| Formula | Symmetry | System | Theory | Work function [eV] |
|---|---|---|---|---|
| LaPt₂Zn₂ | I4/mmm, no. 139 | (100) facet, d_slab = 8.0 Å | DFT-PBEsol | 3.83 |
| Fe₆Co | I4/mmm, no. 139 | (110) facet, d_slab = 5.9 Å | DFT-PBEsol | 4.97 |
| WSi | P4/nmm | (101) surface, 11.0 Å film | MS2 | 4.77 |
| PtTe5 | P2/m | (100) surface, 20.4 Å film | DFT (r2SCAN) | 4.98 |